Calculated properties

## zinc-blende GaAs [F-43m], Sn on Ga's site next to a vacancy of Ga, charge 0, spin 1, about Cs symmetry, nucleus: As with 4 Ga at 2.45 to 2.47 Å, 7.87 Å from the atom with the most spin, mean of 2 alike
hybrid DFT (HSE06) results
remark: probably depends on the cell's size; the isotropic part lacks core polarization; in a test radical the isotropic part was over 25% off the all-electron value
⁷⁵As isotropic hyperfine coupling constant a_iso: 4.98 MHz
b(⁷⁵As) (anisotropic hf term, A∥ = a + 2b): 8.34 MHz